Simulation summary

RPBE at r2SCAN's lattice predicts that Y(Al)-Si(Al) in wurtzite aluminum nitride [P63mc, No. 186] (C1 geometry, q = 0) has a mean distance from Si to 3 N neighbours (for the defect's Si) of 1.797 Å.